Simulation summary

We ran DFT (PBEsol) on a (001)-oriented KLiCu2Br4 surface (I222) (4.2 Å thin film) and found that its ionization energy is 5.5 eV. When the (001) facet of ZrF4 (zirconium fluoride) (P21/c) (11.5 Å thin film) is calculated with sX-LDA, the ionization energy is 12.4 eV. When the (100) surface of KAg2PSe4 (I-42m) (6.8 Å film) is calculated with HSE06 hybrid DFT, the ionization energy is 5.3 eV. When a (010)-oriented Mg2CdS3 surface (Fdd2) (12.1 Å thin film) is calculated with HSE06 hybrid DFT, the ionization energy is 7.0 eV. We ran r2SCAN meta-GGA on a (11-20)-oriented CaZnPH surface (P63mc) (4.0 Å thin film) and found that its ionization energy is 4.7 eV. When a (100)-oriented In3Al2P5 surface (C2) (13.5 Å thin film) is calculated with DFT (PBEsol), the ionization energy is 4.7 eV. When an atomically thin sheet of HfSnS4 (C2/c) (1L nanosheet) is calculated with r2SCAN+D3(BJ), the ionization energy is 7.0 eV. We ran HSE06+D3 on an atomically thin sheet of Hf2Zr3Se10 (C2/m) (2L) and found that its ionization energy is 6.1 eV. We ran DFT (PBEsol) on a (010)-oriented Rb2CdZn2S4 surface (C2/m) (3.9 Å thin film) and found that its ionization energy is 4.4 eV. When the (110) surface of CaBiO2I (Cmcm) (15.7 Å film) is calculated with r2SCAN meta-GGA, the ionization energy is 5.6 eV. We ran HISS on the (110) surface of MoGaO3 (C2/c) (13.4 Å film) (remark: not the ground state) and found that its ionization energy is 5.8 eV. When an atomically thin sheet of H2P2ZrO6 is calculated with r2SCAN+rVV10, the ionization energy is 6.9 eV. We ran mTASK on the (100) surface of Na2UO4 (Pbam) (14.2 Å film) and found that its ionization energy is 5.4 eV. We ran DFT (PBEsol) on a neutral lead antisite on the cadmium site (Pb_Cd) in a sheet of Pb3CdSSe3 (32-atom host supercell) (remark: doubtful) and found that its ionization energy is 4.5 eV. We ran HISS on a (001)-oriented AuBiO2 surface (P21/m) (11.8 Å thin film) and found that its ionization energy is 5.6 eV. We ran HSE06 hybrid DFT on a (100)-oriented BaVAs2O8 surface (C2/m) (8.2 Å thin film) and found that its ionization energy is 7.4 eV. When a (110)-oriented KNa2P surface (Fm-3m) (12.7 Å thin film) is calculated with HSE06 hybrid DFT, the ionization energy is 3.3 eV. When the (11-20) surface of BeCd3S2Te2 (R3m) (8.4 Å film) is calculated with DFT (PBEsol), the ionization energy is 5.6 eV. We ran TASK on an atomically thin sheet of BiSb3S2Te4 (Pm) (1L nanosheet) (remark: doubtful) and found that its ionization energy is 5.2 eV. When a sheet of As2O3 (C2) (3 layers) is calculated with HSE06+D3, the ionization energy is 6.6 eV. When a (100) surface slab of Na4InBr5 (~14 Å slab cut parallel to {310} of the cubic parent structure, with Ag occupying the outermost Na sites) is calculated with r2SCAN meta-GGA, the ionization energy is 4.7 eV. When the (010) surface of SrMg3SnN4 (Cm) (5.2 Å film) is calculated with r2SCAN meta-GGA, the ionization energy is 3.9 eV. When the (100) surface of YbCoO3 (Pnma) (10.8 Å film) is calculated with DFT (PBEsol) (remark: 4f levels left out), the ionization energy is 4.9 eV. We ran HSE06 hybrid DFT on the (100) surface of CaMgGe (Pnma) (11.1 Å film) and found that its ionization energy is 2.2 eV.